With HSE06, we obtain for CdSnGeZnS4 [#6] a calculated minimum vertical band gap of 1.567 eV and a directionally averaged hole effective mass (harmonic mean) of 0.726 m_e.
With PBEsol, we obtain for bismuth oxysulfide [#58] a calculated Eg of 0.77 eV.
Calculations on BiCdSrK2Sb [#24] with r2SCAN yield a Debye temperature ΘD from the average sound velocity of 153.9 K.
With PBEsol, we obtain for Ga4InAlP2Sb4 [#8] a compression modulus of 56 GPa.